Relaxed structures from a DFT study of one Na atom on free-standing monolayer 1H-MoS2 with two S vacancies, one in each face and as close as they can be, at 4% biaxial tension

They can include metastable forms and reference structures, such as a clean host or a free molecule. Learned potentials proposed many of the starting structures, and made any amorphous part.

A slab (Mo27NaS52, net moment 1 μB), relaxed in r2SCAN+rVV10:
80
Lattice="14.8468 8.5718 0 -14.8468 8.5718 0 0 0 17" pbc="T T F"
S 1.587 2.733 5.994
S -1.627 2.791 5.984
S 4.924 2.843 5.993
S -4.944 2.859 5.992
S -9.905 5.729 5.998
S -6.597 5.723 5.994
S -3.295 5.704 5.992
S -0.004 5.681 5.998
S 3.279 5.675 5.995
S 6.591 5.712 5.996
S 9.913 5.739 6
S -11.658 8.573 5.997
S -8.275 8.58 5.996
S -4.948 8.585 5.997
S -1.649 8.568 5.998
S 1.646 8.558 5.998
S 4.945 8.562 5.996
S 8.263 8.577 5.996
S 11.633 8.6 6.008
S -6.602 11.438 5.997
S 0.004 11.44 6.006
S 3.295 11.437 5.995
S 6.597 11.431 5.995
S -3.282 11.463 5.999
S 1.631 14.349 5.992
S -1.576 14.397 6.025
Mo -1.544 0.953 7.508
Mo -6.595 3.814 7.51
Mo -3.293 3.795 7.509
Mo -0.009 3.752 7.51
Mo 3.27 3.758 7.51
Mo 6.582 3.805 7.511
Mo 1.642 6.642 7.512
Mo 4.933 6.649 7.511
Mo -11.565 6.689 7.518
Mo -8.253 6.676 7.512
Mo -4.943 6.67 7.51
Mo -1.651 6.652 7.512
Mo 8.25 6.671 7.513
Mo 11.566 6.711 7.518
Mo -13.348 9.414 7.511
Mo -9.941 9.528 7.513
Mo -6.61 9.53 7.511
Mo -3.294 9.541 7.513
Mo 0.001 9.513 7.517
Mo 3.296 9.522 7.512
Mo 6.602 9.522 7.511
Mo 9.921 9.54 7.511
Mo -4.945 12.403 7.513
Mo -1.627 12.421 7.513
Mo 1.654 12.397 7.513
Mo 4.947 12.389 7.512
Mo 0.1 15.372 7.513
S 1.586 2.735 9.026
S -1.627 2.79 9.032
S 4.924 2.845 9.028
S -4.943 2.861 9.026
S -9.898 5.728 9.027
S -6.595 5.722 9.026
S -3.296 5.701 9.028
S -0.004 5.678 9.023
S 3.28 5.674 9.026
S 6.589 5.711 9.026
S 9.906 5.737 9.027
S -11.656 8.581 9.029
S -8.273 8.581 9.027
S -4.949 8.583 9.025
S -1.654 8.562 9.027
S 1.651 8.553 9.027
S 4.946 8.561 9.025
S 8.263 8.578 9.027
S 11.632 8.609 9.015
S -6.604 11.437 9.025
S 0.004 11.429 9.021
S 3.3 11.436 9.029
S 6.6 11.431 9.025
S -3.286 11.462 9.026
S -1.582 14.403 9.011
S 1.637 14.353 9.041
Na -0.033 13.33 11.016

A slab (Mo27NaS52, net moment 1 μB), relaxed in r2SCAN+rVV10:
80
Lattice="14.8468 8.5718 0 -14.8468 8.5718 0 0 0 17" pbc="T T F"
S -1.62 2.849 6.331
S 1.636 14.352 6.33
S 1.598 2.778 6.355
S -4.939 2.884 6.358
S 4.931 2.871 6.364
S -6.601 5.748 6.361
S -3.296 5.737 6.357
S 0.005 5.723 6.359
S 3.292 5.707 6.364
S 6.604 5.737 6.365
S -9.909 5.751 6.359
S 9.923 5.753 6.361
S -11.664 8.604 6.356
S -8.28 8.606 6.364
S -4.952 8.608 6.364
S -1.647 8.598 6.361
S 1.657 8.589 6.361
S 4.958 8.588 6.364
S 8.28 8.603 6.363
S 11.645 8.615 6.361
S -6.598 11.459 6.365
S -3.278 11.476 6.363
S 0.007 11.459 6.358
S 3.3 11.456 6.357
S 6.602 11.454 6.362
S -1.585 14.383 6.36
Mo -1.52 1 7.832
Mo 0.082 15.361 7.831
Mo 1.492 0.889 7.869
Mo -6.593 3.838 7.877
Mo -3.289 3.827 7.87
Mo -0.001 3.794 7.868
Mo 3.279 3.79 7.88
Mo 6.592 3.83 7.881
Mo -11.583 6.711 7.868
Mo -8.261 6.699 7.876
Mo -4.946 6.696 7.877
Mo -1.646 6.684 7.875
Mo 1.651 6.676 7.877
Mo 4.947 6.677 7.879
Mo 8.269 6.696 7.877
Mo 11.594 6.717 7.867
Mo 3.305 9.548 7.877
Mo 6.614 9.547 7.879
Mo -9.946 9.553 7.88
Mo -6.612 9.553 7.879
Mo -3.293 9.562 7.879
Mo 0.007 9.55 7.877
Mo 9.939 9.565 7.876
Mo -4.935 12.42 7.877
Mo -1.616 12.432 7.875
Mo 1.649 12.418 7.87
Mo 4.945 12.412 7.875
S -1.613 2.819 9.385
S 1.588 2.771 9.389
S -4.935 2.887 9.389
S 4.931 2.871 9.397
S -6.601 5.747 9.392
S -3.293 5.731 9.392
S 0.003 5.716 9.386
S 3.29 5.708 9.393
S 6.606 5.739 9.394
S -9.916 5.753 9.386
S 9.931 5.757 9.386
S -11.675 8.598 9.388
S -8.28 8.603 9.393
S -4.95 8.606 9.393
S -1.646 8.596 9.392
S 1.656 8.589 9.392
S 4.957 8.59 9.393
S 8.283 8.603 9.391
S 11.68 8.624 9.366
S -6.595 11.459 9.394
S -3.277 11.479 9.391
S 0.011 11.462 9.389
S 3.296 11.462 9.391
S 6.601 11.457 9.392
S -1.56 14.409 9.366
S 1.613 14.373 9.384
Na 14.45 8.368 10.67

A slab (Mo27NaS52, net moment 1 μB), relaxed in r2SCAN+rVV10:
80
Lattice="14.8468 8.5718 0 -14.8468 8.5718 0 0 0 17" pbc="T T F"
S -3.248 5.91 6.73
S 3.246 5.91 6.73
S -8.051 8.383 6.725
S 8.048 8.383 6.725
S -1.615 3.045 6.778
S 1.613 3.044 6.778
S -6.469 5.578 6.788
S 6.467 5.578 6.788
S -0.001 5.919 6.78
S -11.337 8.426 6.751
S 11.334 8.427 6.751
S -4.917 8.58 6.791
S 4.915 8.58 6.791
S -1.638 8.707 6.781
S 1.636 8.707 6.781
S -10.129 11.262 6.849
S 10.127 11.262 6.849
S -6.706 11.367 6.788
S -3.375 11.428 6.781
S 3.373 11.428 6.781
S 6.703 11.367 6.788
S -0.001 11.512 6.813
S -5.067 14.191 6.804
S -1.743 14.241 6.756
S 1.741 14.241 6.756
S 5.065 14.191 6.804
Mo -3.183 4.146 8.31
Mo -0.001 4.055 8.301
Mo 3.18 4.146 8.31
Mo -8.09 6.539 8.308
Mo 8.088 6.539 8.308
Mo -4.894 6.675 8.312
Mo 4.892 6.675 8.312
Mo -1.645 6.841 8.312
Mo 1.643 6.841 8.312
Mo -9.61 9.2 8.305
Mo 9.607 9.2 8.305
Mo -6.576 9.464 8.31
Mo 6.574 9.464 8.31
Mo -3.304 9.569 8.312
Mo -0.001 9.63 8.313
Mo 3.302 9.569 8.312
Mo -11.955 10.183 8.289
Mo 11.953 10.183 8.288
Mo -8.379 12.265 8.308
Mo -5.054 12.307 8.309
Mo 5.051 12.307 8.309
Mo 8.376 12.265 8.308
Mo -1.747 12.385 8.312
Mo 1.745 12.385 8.312
Mo -0.001 14.854 8.311
Mo -3.385 15.134 8.297
Mo 3.383 15.134 8.297
S -1.61 3.021 9.835
S 1.607 3.021 9.835
S -6.472 5.576 9.83
S 6.47 5.576 9.83
S -0.001 5.912 9.839
S -11.359 8.432 9.845
S 11.357 8.432 9.844
S -4.919 8.58 9.831
S 4.917 8.58 9.831
S -1.639 8.707 9.844
S 1.636 8.707 9.844
S -10.126 11.257 9.756
S 10.124 11.257 9.756
S -6.706 11.368 9.829
S -3.378 11.43 9.84
S 3.376 11.43 9.84
S 6.704 11.368 9.829
S -0.001 11.513 9.811
S -5.061 14.197 9.807
S 5.059 14.197 9.807
S -3.247 5.911 9.893
S 3.244 5.911 9.893
S -8.055 8.382 9.89
S 8.053 8.382 9.89
S -1.747 14.25 9.858
S 1.744 14.25 9.858
Na -0.004 0.609 10.275

A slab (Mo27NaS52, net moment 1 μB), relaxed in r2SCAN+rVV10:
80
Lattice="14.8468 8.5718 0 -14.8468 8.5718 0 0 0 17" pbc="T T F"
S -3.252 5.947 6.525
S 8.075 8.423 6.525
S -11.499 8.512 6.546
S 1.73 14.283 6.546
S -4.736 2.74 6.645
S 1.638 2.734 6.601
S -1.64 3.075 6.553
S 6.537 5.629 6.584
S -9.811 5.67 6.571
S -6.521 5.668 6.591
S 3.282 5.664 6.595
S 0.043 5.785 6.592
S -8.204 8.532 6.579
S 4.914 8.528 6.592
S 11.369 8.463 6.552
S -4.923 8.633 6.592
S 1.671 8.602 6.585
S -1.601 8.677 6.584
S -9.915 11.373 6.59
S -6.609 11.404 6.586
S 3.361 11.42 6.58
S 6.683 11.394 6.591
S -3.259 11.478 6.595
S 0.046 11.48 6.59
S -4.983 14.223 6.593
S -1.542 14.367 6.602
Mo -2.874 1.665 8.08
Mo 3.284 3.742 8.106
Mo -6.495 3.755 8.101
Mo 0.062 3.867 8.094
Mo -3.191 4.189 8.104
Mo -11.469 6.627 8.081
Mo -8.179 6.628 8.098
Mo 4.917 6.609 8.112
Mo 8.161 6.577 8.108
Mo -4.909 6.732 8.107
Mo 1.674 6.699 8.109
Mo -1.611 6.796 8.108
Mo 9.629 9.25 8.104
Mo -13.102 9.345 8.073
Mo -9.863 9.463 8.093
Mo -6.59 9.522 8.107
Mo 3.311 9.527 8.107
Mo 6.567 9.466 8.107
Mo -3.259 9.59 8.112
Mo 0.045 9.587 8.109
Mo -8.275 12.32 8.109
Mo 5.022 12.35 8.098
Mo -4.959 12.353 8.109
Mo -1.593 12.437 8.106
Mo 1.725 12.39 8.093
Mo -3.311 15.166 8.094
Mo 0.208 15.255 8.073
S -4.739 2.742 9.549
S 1.609 2.697 9.598
S -1.634 3.054 9.64
S 6.539 5.627 9.636
S -9.825 5.678 9.611
S -6.528 5.666 9.612
S 3.277 5.662 9.626
S 0.041 5.775 9.615
S -11.524 8.503 9.62
S -8.216 8.528 9.621
S 4.914 8.533 9.626
S 11.389 8.468 9.64
S -4.928 8.63 9.625
S 1.672 8.603 9.631
S -1.599 8.676 9.636
S -9.916 11.362 9.619
S -6.609 11.403 9.631
S 3.358 11.432 9.622
S 6.681 11.401 9.612
S -3.259 11.484 9.626
S 0.054 11.487 9.619
S -4.975 14.23 9.615
S 1.725 14.309 9.62
S -1.524 14.411 9.598
S -3.253 5.946 9.688
S 8.076 8.424 9.688
Na -0.612 0.361 10.475

A slab (Mo27NaS52, net moment 1 μB), relaxed in r2SCAN+rVV10:
80
Lattice="14.8468 8.5718 0 -14.8468 8.5718 0 0 0 17" pbc="T T F"
Na -0.611 0.362 6.525
S -3.253 5.946 7.312
S 8.076 8.424 7.313
S 1.61 2.696 7.404
S -1.634 3.053 7.36
S 6.539 5.627 7.365
S -9.825 5.678 7.391
S -6.528 5.667 7.389
S 3.277 5.661 7.375
S 0.041 5.774 7.385
S -11.524 8.504 7.382
S -8.217 8.528 7.38
S 4.914 8.533 7.375
S 11.389 8.468 7.36
S -4.928 8.63 7.375
S 1.672 8.603 7.37
S -1.599 8.676 7.365
S -9.916 11.362 7.382
S -6.609 11.403 7.37
S 3.358 11.433 7.38
S 6.68 11.401 7.389
S -3.259 11.484 7.375
S 0.054 11.488 7.382
S -4.975 14.23 7.386
S 1.725 14.31 7.382
S -1.525 14.411 7.404
S -4.739 2.742 7.451
Mo -2.874 1.664 8.92
Mo 3.285 3.742 8.895
Mo -6.494 3.755 8.899
Mo 0.062 3.866 8.906
Mo -3.191 4.188 8.896
Mo -11.469 6.628 8.921
Mo -8.179 6.628 8.903
Mo 4.917 6.609 8.889
Mo 8.161 6.578 8.893
Mo -4.909 6.732 8.894
Mo 1.674 6.699 8.891
Mo -1.611 6.796 8.892
Mo -13.101 9.345 8.929
Mo 9.629 9.25 8.896
Mo -9.862 9.463 8.909
Mo -6.59 9.522 8.894
Mo 3.311 9.527 8.894
Mo 6.567 9.466 8.894
Mo -3.259 9.59 8.889
Mo 0.045 9.587 8.892
Mo -8.275 12.32 8.893
Mo -4.959 12.353 8.892
Mo -1.593 12.438 8.895
Mo 1.725 12.39 8.909
Mo 5.022 12.35 8.903
Mo -3.312 15.166 8.907
Mo 0.208 15.255 8.929
S -4.736 2.74 10.355
S 1.638 2.734 10.399
S -1.64 3.075 10.447
S 6.537 5.629 10.417
S -9.811 5.67 10.431
S -6.52 5.667 10.409
S 3.282 5.665 10.406
S 0.042 5.784 10.408
S -8.204 8.532 10.422
S 4.914 8.528 10.409
S 11.368 8.463 10.448
S -4.923 8.632 10.409
S 1.671 8.602 10.415
S -1.601 8.677 10.416
S -9.914 11.373 10.411
S -6.609 11.404 10.416
S 3.361 11.42 10.422
S 6.684 11.394 10.41
S -3.259 11.478 10.406
S 0.045 11.48 10.411
S -4.984 14.223 10.408
S -1.543 14.367 10.4
S -3.252 5.947 10.475
S 8.075 8.424 10.475
S -11.499 8.512 10.456
S 1.73 14.283 10.456
